Simulation summary

formula	symmetry	case	theory	result
Sn3Ge5Se5Te3	Pm	V_Sn^{×} defect (next to 3 Se), 32-atom cell	r²SCAN+rVV10	theoretical max. energy gap near E_F 0.804 eV; theoretical E_gap (HOMO-LUMO) 0.000 eV
ReFeP(010) slab	Pnma	5.6 Å film	PBEsol	total magnetic moment per atom 0.30 μ_B/atom